Calculated properties

With r2SCAN+rVV10//rev-vdW-DF2, we obtain for SiCl3* → SiCl2* + Cl* on Mo(111) (remark: the same calculation in rev-vdW-DF2 missed its lab check; further bonds break past the saddle) an activation barrier from the adsorbed reactant of 0.30 eV.

Calculations on a Ga atom (bonded to 4 O; 3.86 Å from the defect) at an O vacancy holding one H (charge +1; as H on metal; the missing O was bonded to 1 Ga and 3 Zn; nearest metals Ga at 1.7 Å, Zn at 2.1 Å, Zn at 2.4 Å, Zn at 2.8 Å and Zn at 3.3 Å) in a-InGaZnO (In:Ga:Zn = 1:3:6) with LAK on r2SCAN geometries (remark: such values missed their lab check; a learned potential made the glass) yield a quadrupole coupling C_Q of ⁷¹Ga of 15.7 MHz.